Calculated properties

With r2SCAN, we obtain for an O atom (bonded to 1 In, 1 Ga and 1 Zn; 3.89 Å from the defect) at interstitial H (charge +1; as a hydroxyl; nearest metals Zn at 2.4 Å, Zn at 2.5 Å, In at 2.7 Å, Ga at 2.7 Å and Zn at 2.8 Å) in amorphous InGaZnO4 (cooled at 3 K/ps) (remark: not checked against measurements; a learned potential made the glass; includes a lasting rearrangement of the glass; without the cell's charged background, about 0.2 eV higher per unit of positive charge; with the core hole its sign may differ) an initial-state O 1s binding-energy shift (relative to its element's mean in the defect-free film) of 0.15 eV and an initial-state O 1s binding-energy shift (relative to the same atom without the defect) of 0.51 eV.